Calculated properties

crystal; symmetry; system; theory; remark; result
SrMoO₄; P2₁/c, #14; (001) face, 7.0 Å thick layer; GGA-PBEsol; -; electron affinity 3.37 eV
Bi₃Sb₂Te₂; C2/m, #12; (110) face, 8.5 Å thick layer; GGA-PBEsol; -; work function 4.66 eV
CoCrAs₂; Pmn2₁, #31; -; HISS; -; computed band gap 0.00 eV
Ti₄AuInN₂; P-6m2, #187; V_{Au}⁰ center, 32-atom supercell, referenced to the pure elements; r²SCAN; -; formation energy 2.18 eV
Mg2Au4CuSn; R-3m; (10-10) surface, 6.6 Å film; HSE; doubtful; density of states within about 0.2 eV of the Fermi level 0.286 states/eV per atom
Mg₂Y₃Au₂AgIn; Amm2, #38; -; r²SCAN; -; formation energy -0.67 eV/atom
Au7InSn2Sb2; Fmmm; Ga substituting for Au (6-fold site), 1 in 14; r²SCAN; doubtful; substitution energy 0.18 eV
Hf₂Mn₃Ge; P6₃/mmc, #194; -; PBEsol+SOC; -; computed band gap 0.00 eV
CsMoTeO₆; P312, #149; (11-20) face, 5.4 Å thick layer; PBEsol+DMFT; -; "largest lasting moment of a d shell in the paramagnet 0.260 μB; largest instantaneous moment of a d shell 1.603 μB; mass enhancement of the quasiparticles 1.416"
Y3RhAl3Sn2; P-62m; (10-10) surface, 6.2 Å film; r²SCAN; -; surface energy 1.11 J/m2
full-Heusler HfNi2Sn; Fm-3m; Nb substituting for Hf, 1 in 8; GGA-PBEsol; -; substitution energy 1.09 eV
Cs₂SeCl₆; Fm-3m, #225; (110) face, 7.3 Å thick layer; HSE; -; ionization potential 7.21 eV
CrIr₃; Pm-3m, #221; (111) face, 4.4 Å thick layer; BLYP; doubtful: it includes the strain energy of another functional's geometry; surface energy 1.97 J/m2
HfPtPd₂; Cmcm, #63; -; PET-MAD-S 1.6 (machine-learned potential); without LO-TO splitting; highest zone-center phonon 195 cm-1
MnFe₄Ni₂Ga; Amm2, #38; -; r²SCAN; -; "density of states within about 0.4 eV of the Fermi level 0.762 states/eV per atom; spin polarisation near the Fermi level -54.15 %; largest spin moment on one atom 3.710 μB"
Cr₂₃C₆; Fm-3m, #225; -; HSE12s; -; density of states within about 0.4 eV of the Fermi level 0.490 states/eV per atom